Computed values

K2In2SnO6 (C2/m) | DFT-r2SCAN | electron effective mass m* 0.36 m₀
Sc₂GeP (Cmcm) | DFT-r2SCAN | product of resistivity and electron mean free path along the least favourable axis 53.1 ×10⁻¹⁶ Ω m²
CsAtCl₆ (R3̄m) | DFT-HSE06 | theoretical min. direct gap 3.50 eV | theoretical band gap with SOC 1.98 eV | theoretical minimum vertical band gap in the presence of SOC 1.98 eV
Na₂AuAs (Cmcm) | DFT-r2SCAN | electron DOS mass mde 0.42 m₀ | conduction band effective density of states Nc at 300 K 6.9e+18 cm⁻³ | gap to the next-higher conduction band 0.37 eV | hole eff. mass 0.33 m₀ | hole DOS effective mass 1.7 m₀ | valence band effective density of states Nv at 300 K 5.7e+19 cm⁻³
AgBiS2 (R-3m) | DFT-r2SCAN | principal EFG component Vzz at the S site -0.33 ×10²¹ V/m² | asymmetry parameter η of the S EFG tensor 0.00 | absolute value of eQV_zz/h at the sulfur nucleus 0.560 MHz | highest S NQR frequency 0.280 MHz
SrLaAgS3 (C2/m) | r²SCAN+rVV10 shifted to the HSE06 gap | index of refraction at 589 nm approximately perpendicular to the bc-plane 2.57 | principal refractive index at 589 nm (axis inclined 4° to c) 2.63 | nb(589 nm) 2.67
IrAl4Ge (I41/amd) | DFT-r2SCAN | bulk modulus B 110 GPa
C₂₀H₁₄ClN (P1̄) | DFT-HSE06 | theoretical min. direct gap 3.83 eV | theoretical band gap with SOC 3.74 eV
RbTlPuCl6 (P-31c) | r²SCAN+rVV10 | net magnetic moment μ 0.44 μB/atom
Rb₂NaCmF₆ (I4/m) | DFT-r2SCAN | fluorine 2p occupation number per atom 5.7 | centroid of the occupied F 2p PDOS (E_VBM = 0) -3.34 eV
CaZr4S8 (R-3m) | DFT-r2SCAN | modulus of rigidity 32.1 GPa | modulus of elasticity in tension 77.9 GPa | transverse contraction ratio 0.21 | calculated density 3.57 g/cm3 | bulk modulus 40.0 GPa | universal anisotropy index A^U 1.5
Hf₂BBi (P6₃/mmc) | DFT-r2SCAN | bulk modulus B 118 GPa
ordered In₀.₈₇₅Ga₀.₁₂₅P (F4̄3m) | GW (G0W0 from r²SCAN) | QP renormalization factor Z_VBM 0.76 | Z(CBM) 0.78 | theoretical band gap with SOC 1.43 eV
Pd₅Bi₂ (Cccm) | DFT-r2SCAN | average Pd Bader charge -0.23 e | average Bi Bader charge 0.57 e
FeGeO (Amm2) | DFT-r2SCAN | E_form -0.66 eV per atom
CsAsBrF3 (P-1) | DFT-r2SCAN | electron DOS mass mde 9.0 m₀ | conduction band effective density of states Nc at 300 K 6.7e+20 cm⁻³ | gap to the next-higher conduction band 0.01 eV | hole eff. mass 8.0 m₀ | hole DOS effective mass 11 m₀ | valence band effective density of states Nv at 300 K 9e+20 cm⁻³
HfNb (P4/nmm) | DFT-r2SCAN | Nb–Nb nearest-neighbor distance 2.79 Å | closest Hf–Nb contact distance 2.98 Å
Mn2CoPd (P4/mmm) | DFT-r2SCAN | wavelength of the dip in R(λ) 530 nm | reflectivity at the dip wavelength 44 %
CsTlHI₃ (Cmcm) | r²SCAN+rVV10 | closest H–I contact distance 1.92 Å | closest Tl–I contact distance 3.32 Å | closest Cs–I contact distance 3.67 Å
RbRaNbS₄ (P2₁/m) | r²SCAN+rVV10 | average Rb Bader charge 0.84 e | average Ra Bader charge 1.54 e | average Nb Bader charge 1.90 e | average S Bader charge -1.07 e
CsNa₂CrS₄ (I4̄2m) | r²SCAN+rVV10 | energy separation to the next valence band of the same spin 0.75 eV
AlAsS4 (I-4) | r²SCAN+rVV10 shifted to the HSE06 gap | direct absorption onset at α = 1 μm⁻¹ 3.27 eV | theoretical absorption onset relative to the band gap 0.60 eV | direct absorption onset at α = 10 μm⁻¹ 3.49 eV | coefficient of direct absorption for 589 nm light 0.00 per μm | maximum theoretical PV efficiency for a 0.5-micrometer-thick absorber (direct absorption only) 2.2 %
Ni(NH₃)₂C₂O₄ (C2/c) | r²SCAN+U+rVV10 | E_form -0.84 eV per atom
GdMn₄Al₈ (I4/mmm) | DFT-r2SCAN | C_abs/V of a small sphere in water (400–700 nm) 15 μm²/μm³ | C_abs/V of a small sphere in water (700–1350 nm) 5.6 μm²/μm³